Ba5As2OTe (P4/mmm) by HSE06 → mass density 5.015 g cm⁻³, average nearest-neighbour interatomic distance 3.053 Å, a 5.096 Å, c-axis lattice parameter 12.49 Å, average nearest-neighbor distance at the 9-coordinate As site 3.607 Å
Cd3Se2Te (P2/m) by LAK (remark: doubtful: it includes the strain energy of another functional's geometry) → E_form -0.53 eV per atom